Computed values

Q: What does DFT-r2SCAN give for Ti3RuPd4 (P4/mmm)?
A: The ΔE_f is -0.68 eV/atom.

Task: estimate the DFT-PBEsol result for Lu2ScS4 (Cm).
Answer: ΔE_f -2.07 eV/atom

Task: estimate the DFT (LDA) result for ZnCP2 (C2/m).
Answer: density of states N(E) averaged over approximately E_F ± 0.4 eV 0.380 states/eV per atom

Task: estimate the BLYP result for PtIr3Ge2Si2 (Amm2).
Answer: density of states N(E) averaged over approximately E_F ± 0.2 eV 0.514 states/eV per atom

Q: What does DFT-PBEsol give for SrHg2Al2 (I4/mmm)?
A: The second-order elastic constant C33 is 88.97 GPa, the second-order elastic constant C44 is 33.61 GPa, the ν_VRH is 0.304, the longitudinal wave speed c_L in a polycrystal is 3.568 km s⁻¹, the polycrystalline shear wave velocity is 1.894 km s⁻¹ and the Debye temperature from elastic constants is 221.9 K.

Q: What does DFT-PBEsol give for SrYZn (I4/mmm)?
A: The density of states N(E) averaged over approximately E_F ± 0.2 eV is 1.512 states/eV per atom, the VRH shear modulus G is 12.75 GPa, the Hill-averaged Young's modulus is 33.66 GPa, the second-order elastic constant C11 is 46.07 GPa, the second-order elastic constant C12 is 23.77 GPa and the second-order elastic constant C13 is 22.83 GPa.

Q: What does DFT-HSE06 give for GdSc4 (I4/mmm)?
A: The magnetic moment is 0.58 μB per atom.

Task: estimate the HISS result for MgCd2Sn2Te5 (I-4m2).
Answer: cell volume per atom 38.3 Å³ per atom